First-principles data

*CCHO + *O → *CCO + *OH on Ru(10-11) by harmonic transition-state theory on RPBE//rev-vdW-DF2 -> log10 of the forward rate constant in s⁻¹ (200 °C, per site at unit coverages) 1.0, log10 of the forward rate constant in s⁻¹ (300 °C, per site at unit coverages) 3.4, log10 of the forward rate constant in s⁻¹ (400 °C, per site at unit coverages) 5.0, log10 of the backward rate constant in s⁻¹ (300 °C, per site at unit coverages) 1.9
scission of surface-bound Al(CH₃)I₂ into surface-bound AlI₂ and CH₃ on Mo(111) by harmonic transition-state theory on rev-vdW-DF2 (remark: this method missed its lab check on barriers) -> log10 of the forward rate constant in s⁻¹ (200 °C) 7.3, log10 of the forward rate constant in s⁻¹ (300 °C) 8.2, log10 of the forward rate constant in s⁻¹ (400 °C) 8.8, log10 of the backward rate constant in s⁻¹ (300 °C, per site at unit coverages) 8.3, log10 of the reaction probability per collision from the gas (300 °C) 0.0
the reaction CCO* → CO* + C* on Ir(211) by harmonic transition-state theory on RPBE//rev-vdW-DF2 -> log10 of the forward rate constant in s⁻¹ (200 °C) 11.8, log10 of the forward rate constant in s⁻¹ (300 °C) 12.0, log10 of the forward rate constant in s⁻¹ (400 °C) 12.2, log10 of the backward rate constant in s⁻¹ (300 °C, per site at unit coverages) 0.2
surface step TiCl₄* + AlH₂* → AlH₂Cl* + TiCl₃* on the aluminum-terminated (110) face of Al₃Ti by harmonic transition-state theory on optB88-vdW//rev-vdW-DF2 (remark: the same calculation in rev-vdW-DF2 missed its lab check on barriers) -> log10 of the forward rate constant in s⁻¹ (200 °C, per site at unit coverages) 9.1, log10 of the forward rate constant in s⁻¹ (300 °C, per site at unit coverages) 9.8, log10 of the forward rate constant in s⁻¹ (400 °C, per site at unit coverages) 10.3, log10 of the backward rate constant in s⁻¹ (300 °C, per site at unit coverages) 10.2
the reaction cyclo[CH2CH2CHCHCH]* → CpH* + H* on Si-terminated PtSi(011) (axes b < a < c) by harmonic transition-state theory on RPBE//rev-vdW-DF2 -> log10 of the forward rate constant in s⁻¹ (200 °C) 5.2, log10 of the forward rate constant in s⁻¹ (300 °C) 6.7, log10 of the forward rate constant in s⁻¹ (400 °C) 7.8, log10 of the backward rate constant in s⁻¹ (300 °C, per site at unit coverages) 2.7
bond scission in MoO₂Cl₂* giving MoOCl₂* + O* on Si-terminated tetragonal MoSi₂(112) after adsorption of an additional 16.9 Si atoms nm⁻², cell cross-section 1.24 nm^2 by harmonic transition-state theory on r²SCAN+rVV10//rev-vdW-DF2 (remark: the same calculation in rev-vdW-DF2 missed its lab check on clean surfaces' barriers; the surface itself rearranges; the layer rearranges into a lower form than its reference; the layer has a lower arrangement that the search missed; the saddle has no imaginary mode on a rigid slab; counts from the reactant's rearranged layer; the top may be too high, as its layer is in a higher form than the reactant's; the saddle is mainly another motion than the bond's breaking; may be too fast, as any rise to the separated fragments isn't counted; further bonds break past the saddle) -> log10 of the forward rate constant in s⁻¹ (200 °C) 10.5, log10 of the forward rate constant in s⁻¹ (300 °C) 10.6, log10 of the forward rate constant in s⁻¹ (400 °C) 10.7
Al(CH₃)₃Br* dissociation to Al(CH₃)₃* + Br* on the (110) face of the γ phase of TiAl, Al-terminated by harmonic transition-state theory on rev-vdW-DF2 (remark: this method missed its lab check on barriers; only an estimate, as no saddle converged) -> log10 of the forward rate constant in s⁻¹ (200 °C) 9.3, log10 of the forward rate constant in s⁻¹ (300 °C) 10.0, log10 of the forward rate constant in s⁻¹ (400 °C) 10.4, log10 of the backward rate constant in s⁻¹ (300 °C, per site at unit coverages) 8.0
dissociation of adsorbed HCO into adsorbed CO and H on Si/Ti-terminated C54 TiSi₂(131) (a < b < c setting) by harmonic transition-state theory on rev-vdW-DF2 (remark: this method missed its lab check on barriers) -> log10 of the forward rate constant in s⁻¹ (200 °C) 7.7, log10 of the forward rate constant in s⁻¹ (300 °C) 8.7, log10 of the forward rate constant in s⁻¹ (400 °C) 9.4, log10 of the backward rate constant in s⁻¹ (300 °C, per site at unit coverages) 9.8